Computed values

crystal & space group & case & theory & Bader charge of Ar [e] & Bader volume of Ar [Å³] \\
\hline
hafnium nitride & No. 225 & diffusion of interstitial Ar, stable configuration: substitutional Ar plus the N it ejects, evaluated at the highest-energy saddle for three-dimensional diffusion, 4 N and 6 Hf around Ar, host N shifted out of lattice positions & r2SCAN & -0.32 & 14.2 \\